## K2HgMnCl6 [P-1]
r²SCAN+U+rVV10 results
Weiss temperature θW: -78 K

## BaO56P4W16 [C2/m, #12]
r²SCAN+U results
width of the hyperbolic frequency range: 0.42 eV
⟨ε2^inter⟩ (800–2500 nm): 7.4

## AlNiTa2 [P4mm, #99]
r2SCAN results
product of resistivity and electron mean free path along the least favourable axis: 17.1 ×10⁻¹⁶ Ω m²

## AsRu5Sc6 [Immm, #71]
r2SCAN results
first-neighbor distance r(Sc–Ru): 2.73 angstrom
first-neighbor distance r(Sc–As): 2.84 angstrom